Dy₂MgGe₂ in P4/mbm, (001) slab, terminated by 2 Dy, with MgGe₂ beneath by DFT-r2SCAN -> work function 3.53 eV
TmCuSn in P6₃/mmc, (213̄0) slab, terminated by half a plane of Tm, with CuSn beneath by DFT-r2SCAN -> work function 3.63 eV
Hg₃TeS₂ in Cc, (110) slab, Hg-terminated, with S and Hg beneath by r²SCAN+rVV10 -> work function 4.43 eV
PrCu₃Ru₄O₁₂ in Im3̄, (211) slab, O-terminated, with CuRu (out of PrCuRu₂) and O beneath by DFT-r2SCAN -> work function 4.90 eV